DFT results

Fr2Cs2CuBr3 [Cmmm]
functional: BLYP+SOC
cell volume per atom: 56.4 Å3/atom

Sc3Bi2 [R-3m]
functional: HISS
calculated band-gap energy: 0.00 eV

Y3InS [Pm-3m]
functional: PET-MAD-S 1.6 (machine-learned potential)
isotropic aggregate VP: 4.942 km s⁻¹
polycrystalline shear wave velocity: 2.711 km s⁻¹
Debye characteristic temperature from elastic data: 298.0 K

Mn5Sn [Cmmm]
functional: DFT (PBEsol)
lowest zone-center optical phonon frequency (negative if imaginary): 145.4 cm^-1

MgAg2Sn [P4/mmm]
functional: hybrid DFT (HSE06)
density of states N(E) averaged over approximately EF ± 0.2 eV: 0.256 states/eV per atom

InAl5As3Sb3 [P3m1]
functional: DFT (LDA)
cell volume per atom: 26.2 Å3/atom

Pt2CuAl6 [P-3m1]
functional: TM
formation energy per atom: -0.51 eV per atom

Cs2AgGaF6 [Fm-3m]
functional: HSE06+BSE
binding energy Eb of the lowest-energy direct exciton: 2.163 eV
BSE refractive index at 589 nm: 1.609

MgTiCuZn [F-43m], biaxially strained by +2% in the (110) plane
functional: hybrid DFT (HSE06)
density of states N(E) averaged over approximately EF ± 0.2 eV: 0.423 states/eV per atom
mean Fermi speed: 5.409 10⁵ m/s
strain energy: 7.188 meV atom⁻¹
half-trace of the in-plane stress tensor (compression negative): 3.652 GPa

Ti5Pt [Cmmm]
functional: DFT (PBEsol)
incompressibility: 142 GPa

Zr2RuRh [Fm-3m]
functional: DFT (PBEsol)
cell volume per atom: 17.1 Å3/atom

SnPb5S2Se4 [C2/m]
functional: DFT (PBEsol)
formation energy per atom: -0.52 eV per atom

CdHgZn2Se4 [Cm], [100] axis strained uniaxially by +1%
functional: Stillinger-Weber (force field)
lowest zone-center optical phonon frequency (negative if imaginary): 60.12 cm^-1

Mg4AuAl [I422]
functional: SCAN
formation energy per atom: -0.37 eV per atom

RbK2F3 [Immm]
functional: DFT (LDA)
cell volume per atom: 18.9 Å3/atom

MgHgTe2 [Pmn21]
functional: BLYP
lowest zone-center optical phonon frequency (negative if imaginary): 19.49 cm^-1